LuCuAs2(1 0 0) (P4/nmm, #129), 9.5 Å thick layer; mBEEF; work function 4.63 eV
NbNiB2(0 0 1) (Pnma, #62), 8.1 Å thick layer; HSE12; work function 4.63 eV
MnAu5Cu6(0 0 1) (Immm, #71), 17.8 Å thick layer; HSE06; work function 4.60 eV
CoCu2Al2(1 1 0) (I4mm, #107), 6.3 Å thick layer; r2SCAN+rVV10; work function 4.81 eV
FeCo3Pt (P21/m), (010) surface, 3.6 Å film; r2SCAN; work function 4.58 eV
Pd8In, (110)-oriented film, ~12 Å thick ({100} of the parent cubic lattice), outermost Pd replaced by Cu; HSE06; work function 4.09 eV
CaIr2In7(1 0 0) (I4/mmm, #139), 9.1 Å thick layer; r2SCAN; work function 4.08 eV
VPd3Cu2, (101) film, about 13 Å thick ({301} on the underlying tetragonal axes), with Au for the outermost Cu; HSE06; work function 4.63 eV
PtAu3(11-20) (P-6m2, #187), 4.2 Å thick layer; LDA; work function 5.37 eV
ScPtSn(1 1 0) (F-43m, #216), 4.5 Å thick layer; PBEsol; work function 4.04 eV
TiZrTaSe6 (R3, #146), ultrathin sheet, 1L; MGGAC; work function 5.36 eV
V5W4Ru, (101)-oriented film, ~9 Å thick ({510} of the parent cubic lattice), outermost V replaced by Ta; LDA; work function 3.54 eV
YScSi (I4/mmm), (100) surface, 8.3 Å film; PBEsol; work function 3.23 eV
Ti2TaNi2Al5(1 0 1) (P4/mbm, #127), 7.1 Å thick layer; AM05; work function 3.66 eV
CrAl3, (0001)-oriented film, approximately 9 Å thick, with Zn on the outermost Al sites; r2SCAN; work function 4.43 eV
MoCo3Si5(11-20) (P3m1, #156), 5.7 Å thick layer; HISS; work function 4.87 eV
Nb7Ir6 (R-3m), (10-11) surface, 4.5 Å film; HSE06; work function 4.05 eV
Nb3VTe8 (R-3m, #166), ultrathin sheet, 1L; r2SCAN+D3(BJ) (remark: not the ground state; doubtful); work function 4.78 eV
Fe4PtNi, (110)-oriented film, slab thickness of about 8 Å, indexed in the ordered cell, Fe atoms nearest the surface replaced with Co; PBEsol; work function 5.07 eV
Hf2IrCo2, (100)-oriented film, slab thickness of about 10 Å, indexed in the ordered cell, Co atoms nearest the surface replaced with Ru; HSE06; work function 3.66 eV
TaMoB, (001)-oriented film, slab thickness of about 8 Å, indexed in the ordered cell, Mo atoms nearest the surface replaced with Re; PBEsol; work function 4.13 eV
Mn2Hg5, (100) film, about 10 Å thick, with Cd for the outermost Hg; PBEsol; work function 4.15 eV
Fe4RhPd4(1 0 0) (I4/mmm, #139), 7.9 Å thick layer; HSE06; work function 4.21 eV
FeCr2Se4(0 1 0) (C2/m, #12), 3.6 Å thick layer; r2SCAN; work function 5.19 eV
Hf2Pt3Pd (P4mm), (110) surface, 9.7 Å film; r2SCAN+SOC; work function 4.46 eV
TaNb4Mn5(1 0 1) (P4/mmm, #123), 5.9 Å thick layer; N12; work function 3.56 eV
Heusler ZrPd2In(1 1 0), 4.6 Å thick layer; PBEsol; work function 4.17 eV
TaRh2(0 0 1) (Cmcm, #63), 7.8 Å thick layer; PBEsol; work function 4.74 eV
ReGaSi(1 1 0) (P4/nmm, #129), 11.2 Å thick layer; HSE06 (remark: doubtful); work function 4.26 eV
TaSnSSe3 (Pm, #6), ultrathin sheet, 2-layer slab; HSE06+D3(BJ) (remark: doubtful); work function 5.23 eV
HfIr8(1 1 0) (I4/mmm, #139), 11.6 Å thick layer; r2SCAN; work function 5.24 eV
Np (Pnma), (001) surface, 3.5 Å film; PBEsol; work function 3.25 eV